Computed values

When aqueous [GeOF(OH)]²⁻ (trigonal pyramidal, singlet) is calculated with ωB97M-V/SMD//B3LYP-D4 with no outer waters, the Ge–F Wiberg bond index is 0.43, the Wiberg bond index (WBI) of the Ge–oxo bond is 1.07 and the Wiberg bond index (WBI) between Ge and the hydroxo ligand is 0.59.